DFT results

amorphous In-Ga-O with In:Ga = 1:5, O atom (bonded to 1 In and 2 Ga; 3.07 Å from the defect) at an O vacancy (charge 0; the missing O was bonded to 3 Ga; nearest metals Ga at 1.7 Å, Ga at 2.2 Å, Ga at 2.2 Å, Ga at 3.4 Å and Ga at 3.5 Å)
functional: r2SCAN meta-GGA
remark: not checked against measurements; a learned potential made the glass; includes a lasting rearrangement of the glass; with the core hole its sign may differ
O 1s binding energy shift in the initial-state approximation, relative to the O mean in the pristine film: -0.51 eV
O 1s binding energy shift in the initial-state approximation, relative to the same atom without the defect: 0.35 eV

monolayer boron phosphide on a polar monolayer of α-In2Se3-type Ga2Se3, 2×2 on √3×√3 cells, rotated by 30°, the polar layer strained to fit, the polar layer's dipole towards boron phosphide, which lies on its fourfold side
functional: optB86b-vdW
remark: not checked against measurements
valence band offset (boron phosphide's edge minus the polar layer's): -0.617 eV
valence band edge of boron phosphide relative to the vacuum below the polar layer: -6.546 eV
conduction band offset (boron phosphide's edge minus the polar layer's): -0.694 eV
conduction band edge of boron phosphide relative to the vacuum below the polar layer: -5.636 eV

barrier-top configuration for O diffusion into tetragonal WSi₂(112) (Si-terminated), O coverage 4.8 nm⁻² (4 per cell), least strongly bound atom between its lowest-energy surface and subsurface (depth ≤ 2.15 Å) sites, others stay on the surface
functional: rev-vdW-DF2
remark: rough, as the saddle is mainly a motion of other atoms; the saddle leads to a state with another adatom moved
lower of the two O vibrational frequencies perpendicular to the path (host atoms fixed): 361 cm-1
higher of the two O vibrational frequencies perpendicular to the path (host atoms fixed): 642 cm-1

HfO₂ in Pca2₁, F–F complex (F_O–F_O), charge -1, spin 1/2, on the O site with 3 Hf at a mean 2.10 Å and the O site with 4 Hf at a mean 2.18 Å, about C1 symmetry, nucleus: Hf with 6 O at 2.07 to 2.42 Å, with the most spin
functional: HSE06 hybrid DFT
remark: hardly checked against measurements for such a metal; this charge is never the stable one; the electron may be partly the host's own; the orbital term is left out, and may be large; the isotropic part lacks core polarization
¹⁷⁷Hf HFC principal value Aii (lowest in magnitude): 4.51 MHz
¹⁷⁷Hf HFC principal value Aii (second largest in magnitude): -6.01 MHz
largest-magnitude principal value of the ¹⁷⁷Hf hyperfine tensor: -10.5 MHz